DFT results

| crystal | system | method | remark | binding energy (positive if bound) relative to interstitial H 5.4 Å into the amorphous HfO2 (Fermi level at the VBM of monolayer MoS2) [eV] | binding energy (positive if bound) relative to interstitial H 5.4 Å into the amorphous HfO2 (Fermi level at mid-gap of monolayer MoS2) [eV] | binding energy (positive if bound) relative to interstitial H 5.4 Å into the amorphous HfO2 (Fermi level at the CBM of monolayer MoS2) [eV] |
|---|---|---|---|---|---|---|
| an O dangling bond (backed by two Hf) with added H near the interface of amorphous HfO2 on monolayer MoS2 | 1.4 Å into the amorphous HfO2 from interface 2 | HSE06+D3(BJ) | one site in one model; a lower structure may be missing; not checked against measurements | 0.13 | 0.80 | 0.80 |